We ran DD-PBE0 on HSE06 geometries on the In–vacancy pair (In_Si–V_Si) in Si (charge -2, spin 1/2, about C2h symmetry, nucleus: Si with 4 Si at 2.36 to 2.38 Å, 3.94 Å from the atom with the most spin, mean of 4 alike) and found that its N↑ − N↓ in the atom's Voronoi cell is 0.010 electrons.